We ran BLYP on rhombohedral Ca4N2ClI (space group R-3m, No. 166) and found that its volume is 22.1 Å³/atom. We ran PBEsol+SOC on NbMnCoPt (space group Pmmm) and found that its net magnetic moment is 0.41 μB/atom. We ran N12 on hexagonal TiNiGe (space group P-62m, No. 189) (P = 10 GPa) and found that its volume is 12.8 Å³/atom. We ran WC on cubic TiCoNiAl (space group F-43m, No. 216) and found that its density of states within about 0.4 eV of the Fermi level is 0.832 states/eV per atom and its spin polarisation near the Fermi level is -4.33 %. When trigonal Cd5HgS3Se3 (space group P3m1, No. 156) is calculated with r²SCAN+D3(BJ), the volume is 26.9 Å³/atom. We ran r²SCAN+D3(BJ)-ATM on K2TaNbO6 (space group Cm) (remark: doubtful) and found that its hole mass (harmonic mean over directions) is 1.548 m_e. We ran mBEEF on trigonal SiGe2C (space group P3m1, No. 156) and found that its calculated band gap is 0.00 eV. When orthorhombic Ba3Ag3Cd2InGe6 (space group F222, No. 22) is calculated with DFT-LDA, the calculated band gap is 0.00 eV. When rhombohedral YFe2NiGa4 (space group R-3m, No. 166) is calculated with r2SCAN meta-GGA, the volume is 15.8 Å³/atom. When SiS2 (space group I4/mcm) (on the lattice of SiSe2) is calculated with TASK, the hole mass (harmonic mean over directions) is 2.337 m_e. When triclinic C12H12Cl4AuN2 (space group P-1, No. 2) (P = 1 GPa) is calculated with HSE06+D3(BJ), the density of states within about 0.4 eV of the Fermi level is 0.083 states/eV per atom. We ran DFT (PBEsol) on rhombohedral Be2Mg3Se2Te3 (space group R3m, No. 160) (+2% biaxial strain in (0001), no Poisson relaxation) and found that its hole mass (harmonic mean over directions) is 0.451 m_e, its energy relative to the unstrained cell is 6.203 meV/atom and its mean in-plane stress, positive in tension is 1.874 GPa.